## P4N6O (Pnnm, orthorhombic), (010) facet, 6.9 Å film
HISS results
VBM depth below vacuum: 8.01 eV

## Cd3HgZn2S6 (P3m1, trigonal), nitrogen substitutional on sulfur (N_S) (site 5 of 6), 1 in 18
DFT-PBEsol results
substitutional energy: 3.56 eV

## V2TiMoO8 (Cmm2)
DFT-PBEsol results
minimum optical phonon frequency ω_min at the Γ point (imaginary modes negative): 144.9 cm^-1

## Pt5In2 (Cccm, orthorhombic), neutral indium-on-platinum antisite (In_Pt) (site 1 of 3), 28-atom cell
DFT-HSE06 results
electronic density of states near the Fermi level (within about 0.4 eV): 0.323 states/eV per atom

## CaPtZn3 (Cmcm, orthorhombic), (110) facet, 5.1 Å film
DFT-HSE06 results
calculated band-gap energy: 0.00 eV

## VFePt2 (P4/mmm, tetragonal)
DFT-r2SCAN results
remark: doubtful
electronic density of states near the Fermi level (within about 0.4 eV): 0.561 states/eV per atom
DOS spin polarization near E_F: -67.52 %
maximum spin magnetic moment on a single atom: 3.117 μB

## LuScTa2O8 (P2), neutral Ta vacancy (site 1 of 2), 24-atom cell
WC results
calculated largest gap near E_F: 2.599 eV
calculated ε(lowest unoccupied) − ε(highest occupied): 0.319 eV

## ZrPd2Sb (P63/mmc, hexagonal), gallium substitutional on antimony (Ga_Sb), 1 in 8
r2SCAN+SOC results
electronic density of states near the Fermi level (within about 0.4 eV): 0.508 states/eV per atom

## Pd5Se2 (C2/c)
DFT-PBEsol results
electronic density of states near the Fermi level (within about 0.4 eV): 0.653 states/eV per atom
G_VRH: 28.79 GPa
E_Hill: 81.21 GPa
Poisson's ratio (Voigt–Reuss–Hill average): 0.410
longitudinal acoustic velocity (polycrystalline average): 4.284 km/s
polycrystalline transverse sound velocity: 1.669 km/s

## Zn2AlTe4 (P-42m, tetragonal)
DFT-r2SCAN results
unit cell dimension a: 6.087 angstrom
unit cell dimension c: 5.739 angstrom

## CoCu8 (I4/mmm, tetragonal)
DFT (LDA) results
magnetization M: 0.12 μB per atom

## α-gallia, silicon substitutional on gallium (Si_Ga), 1 in 16
PET-OMat-S (machine-learned potential) results
substitutional energy: -0.87 eV

## Pt5SbSi (P4/mmm, tetragonal)
DFT-r2SCAN results
volume per atom: 16.1 Å3/atom

## Cs2SnBr2Cl2I2 (Fmmm, orthorhombic)
DFT-PBEsol results
enthalpy of formation: -1.37 eV atom⁻¹

## cubic barium silicide, neutral interstitial potassium atom (K_i), 24-atom cell, Si-rich
DFT-r2SCAN results
E_f: 4.63 eV

## K2MgGeSe4 (I-42m, tetragonal), (100) facet, 11.9 Å film
DFT-PBEsol results
calculated band-gap energy: 2.04 eV